{"compound": "Pb4GeSn3", "space_group": "P-43m", "method": "TM", "density of states within about 0.2 eV of the Fermi level [states/eV per atom]": 0.165}
{"compound": "ordered Mg₀.₅Zn₀.₅O", "space_group": "P4/mmm", "system": "at a pressure of 5 GPa", "method": "DFT-PBEsol", "remark": "without LO-TO splitting", "highest zone-center phonon [cm⁻¹]": 518}
{"compound": "Tl₂H₂I₃Br", "space_group": "Fmm2", "method": "hybrid DFT (HSE06)", "calculated band gap [eV]": 2.91}
{"compound": "InGa2N3", "space_group": "Imm2", "method": "hybrid DFT (HSE06)", "calculated band gap [eV]": 1.90}